{"formula": "cubic AlCr₅Se₈", "sg": "F4̄3m, cubic", "case": "(111)-oriented surface, Cr termination above Al and, on the other side, Cr termination above 4 Se", "xc": "DFT-r2SCAN", "surface energy averaged over both terminations [J m-2]": 0.74, "mean direction-averaged surface stress (tensile positive) [N/m]": 0.6}